Calculated properties

When Te on P's site in zinc-blende AlP (F-43m) is calculated with DFT-r2SCAN, the Bader charge of the Te atom (defect charge +1) is -1.49 e.